Calculated properties

Calculations on the reaction GeH3Cl(g) → GeH3* + Cl* (dissociative adsorption) at the two atoms of one dimer (bare Si and bare Si) on otherwise H-covered Si(001)-2×1 (2.36 nm² cell) with transition-state theory on HSE06-D3(BJ)//r2SCAN+rVV10 (remark: r2SCAN+rVV10 missed its lab check on barriers) yield a log10 of the pseudo-first-order rate constant (s⁻¹) for reaction of a free site with the gas at 1 Torr and 800 °C of 4.2, a log10 of the pseudo-first-order rate constant (s⁻¹) for reaction of a free site with the gas at 1 Torr and 1000 °C of 4.0, a log10 surface reaction rate constant (s⁻¹, from the adsorbed state, 400 °C) of 11.7, a log10 surface reaction rate constant (s⁻¹, from the adsorbed state, 600 °C) of 11.8, a log10 surface reaction rate constant (s⁻¹, from the adsorbed state, 800 °C) of 11.9 and a log10 surface reaction rate constant (s⁻¹, from the adsorbed state, 1000 °C) of 12.0.
Calculations on the reaction O-WF5* + NH3 → O-WF4(NH2)* + HF (co-reactant's ligand exchange; following O-H* + WF6 → O-WF5* + HF; the grafted W is bonded to one O of the surface) on α-cristobalite SiO2(101) with 4.9 single silanols per nm² (1.63 nm² cell) with transition-state theory on ωB97M-V//r2SCAN+rVV10 (remark: r2SCAN+rVV10 missed its lab check on barriers; a higher saddle may lie on the way; a lower path may exist; the products lie above the transition state) yield a log10 of the gas-surface reaction rate in s⁻¹ per free site at a reactant gas pressure of 1 Torr and 100 °C of -5.7, a log10 of the gas-surface reaction rate in s⁻¹ per free site at a reactant gas pressure of 1 Torr and 200 °C of -4.3, a log10 of the gas-surface reaction rate in s⁻¹ per free site at a reactant gas pressure of 1 Torr and 300 °C of -3.4, a log10 of the gas-surface reaction rate in s⁻¹ per free site at a reactant gas pressure of 1 Torr and 400 °C of -2.7, a log10 k_ads→TS (k in s⁻¹) at 100 °C of -3.3 and a log10 k_ads→TS (k in s⁻¹) at 200 °C of 0.1.
Calculations on the etch step (*GeH)(*Si)2SiH + H2O(g) → (*GeH)(*Si)SiH(OH) + *SiH (H2O breaking the Si-Si back bond) on Si0.5Ge0.5(100)-(2×1):H (one H per dimer atom) (at the Si that starts bonded to H at 1.49, Si at 2.35, Si at 2.36 and Ge at 2.46 Å, whose 2.36 Å bond breaks, 1.22 nm² cell) with transition-state theory on r2SCAN+rVV10 (remark: this method missed its lab check on barriers; one random arrangement of the alloy) yield a log₁₀[r(1 Torr, 25 °C)/s⁻¹] for reaction from the gas phase (r per free site) of -19.0, a log₁₀[r(1 Torr, 250 °C)/s⁻¹] for reaction from the gas phase (r per free site) of -9.9, a log₁₀[r(1 Torr, 600 °C)/s⁻¹] for reaction from the gas phase (r per free site) of -4.9, a log10 of the elementary-step rate constant in s⁻¹ from the adsorbed state at T = 25 °C of -13.9 and a log10 of the elementary-step rate constant in s⁻¹ from the adsorbed state at T = 250 °C of -3.4.